| formula | system | functional | remark | result |
|---|---|---|---|---|
| amorphous HfO2 with 6.7×10¹⁴ OH/cm² | reaction O-H* + SiH3Cl → O-SiH3* + HCl, 1.19 nm² cell, gas at 10 Pa | transition-state theory on r2SCAN+rVV10 | this method missed its lab check on sticking probabilities; a lower path may exist; one patch of a glass that a learned potential made; other bonds change too | Arrhenius activation energy for reaction from the adsorbed state (250 °C) 0.94 eV; log10(A / s⁻¹) for the reaction from the adsorbed state at 250 °C 13.2; log10(k/s⁻¹) from the adsorbed state at 250 °C 4.1; log10 kr (reverse reaction, kr in s⁻¹) at 250 °C 3.8; log10 of the probability of reaction per gas-surface collision at 250 °C -7.4 |
| bare Ru(0001) | reaction HfCl4 → HfCl3* + Cl* at a full inhibitor layer of 1,3-diisopropylimidazol-2-ylidene (bound by IiPr → C9H15N2* + ½ H2; 1.9 per nm²), less one molecule per cell,, 1.57 nm² cell, gas at 10 Pa | transition-state theory on optB88-vdW//r2SCAN+rVV10 | not checked against measurements; with estimated vibrations | Arrhenius activation energy for reaction from the adsorbed state (250 °C) 0.14 eV; log10(k/s⁻¹) from the adsorbed state at 250 °C 11.8; log10 kr (reverse reaction, kr in s⁻¹) at 250 °C 12.1; log10 of the forward rate per site in s⁻¹ at 250 °C, ignoring the reverse reaction 4.1 |
| clean (110) surface of tungsten | reaction Hf(NMe2)4 → C8H23HfN4* + H* (by C-H scission; Hf(NMe2)4 = tetrakis(dimethylamido)hafnium) at a full inhibitor layer of pentanenitrile (bound by BuCN → C5H8N* + ½ H2; 2.7 per nm²), 1.48 nm² cell, gas at 10 Pa | transition-state theory on optB88-vdW//r2SCAN+rVV10 | not checked against measurements; with estimated vibrations | Arrhenius activation energy for reaction from the adsorbed state (250 °C) 0.94 eV; log10(k/s⁻¹) from the adsorbed state at 250 °C -0.6; log10 of the probability of reaction per gas-surface collision at 250 °C -10.4 |
| bare Cu(111) | reaction HfCl4 → HfCl3* + Cl* at a full inhibitor layer of thiophene (bound by thiophene → C4H3S* + ½ H2; 4.7 per nm²), less one molecule per cell,, 1.48 nm² cell, gas at 10 Pa | transition-state theory on optB88-vdW//r2SCAN+rVV10 | not checked against measurements; an unconfirmed saddle; the inhibitors move aside, over an unknown barrier; with estimated vibrations | Arrhenius activation energy for reaction from the adsorbed state (250 °C) 0.14 eV; log10(k/s⁻¹) from the adsorbed state at 250 °C 11.8; log10 kr (reverse reaction, kr in s⁻¹) at 250 °C 12.0; log10 of the forward rate per site in s⁻¹ at 250 °C, ignoring the reverse reaction 2.5 |
| TiN(100) (clean surface) | reaction [C6H6N]* + CCTBA → [C6H6N]Co2(CO)5(C6H10)* + CO (CCTBA = dicobalt hexacarbonyl tert-butylacetylene) at a full inhibitor layer of aniline (bound by aniline → C6H6N* + ½ H2; 4.5 per nm²), less one molecule per cell,, 1.78 nm² cell, gas at 10 Pa | transition-state theory on r2SCAN+rVV10 | not checked against measurements; from a constrained structure, not a true saddle; with estimated vibrations | Arrhenius activation energy for reaction from the adsorbed state (250 °C) 2.88 eV; log10(A / s⁻¹) for the reaction from the adsorbed state at 250 °C 12.9; log10(k/s⁻¹) from the adsorbed state at 250 °C -14.8; log10 of the probability of reaction per gas-surface collision at 250 °C -26.5 |
| amorphous SiO2 with 4.1×10¹⁴ OH/cm² | reaction O-H* + RuCpEt(CO)2 → O-RuEt(CO)2* + CpH (RuCpEt(CO)2 = dicarbonyl(cyclopentadienyl)(ethyl)ruthenium) at a full inhibitor layer of bis(dimethylamino)dimethylsilane (bound by SiMe2(NMe2)2 + H* → SiC4H12N* + C2H7N; 2.1 per nm²), 1.45 nm² cell, gas at 10 Pa | transition-state theory on rev-vdW-DF2//r2SCAN+rVV10 | not checked against measurements; an unconfirmed saddle; one patch of a glass that a learned potential made; the slab has a lower form; with estimated vibrations | Arrhenius activation energy for reaction from the adsorbed state (250 °C) 2.34 eV; log10(k/s⁻¹) from the adsorbed state at 250 °C -10.6; log10 kr (reverse reaction, kr in s⁻¹) at 250 °C 12.1; log10 of the probability of reaction per gas-surface collision at 250 °C -22.7 |
| amorphous Al2O3 with 7.2 × 10¹⁴ F atoms/cm² | reaction Mo(PhEt)2 → Mo(PhEt)* + PhEt (Mo(PhEt)2 = bis(ethylbenzene)molybdenum), 2.22 nm² cell, gas at 10 Pa | transition-state theory on optB88-vdW//r2SCAN+rVV10 | r2SCAN+rVV10 missed its lab check on sticking probabilities; a higher saddle may lie on the way; a lower path may exist; one patch of a glass that a learned potential made; the saddle covers only part of the step; the slab has a lower form | Arrhenius activation energy for reaction from the adsorbed state (250 °C) 2.06 eV; log10(k/s⁻¹) from the adsorbed state at 250 °C -6.1; log10 kr (reverse reaction, kr in s⁻¹) at 250 °C 11.8 |